Computed values

| formula | case | functional | remark | transition level above valence band of amorphous Si3N4 (+3/+1) [eV] |
|---|---|---|---|---|
| N vacancy near the SiO2/Si3N4 interface | 6.2 Å from interface 2 in a-Si3N4, coordinated by 3 Si | HISS | one site in one model; a nearby site is lower; a lower state of another sort isn't counted; includes a wider rearrangement of the stack; not converged with the cell's size; the same calculation in HSE06 missed its lab check | 1.14 |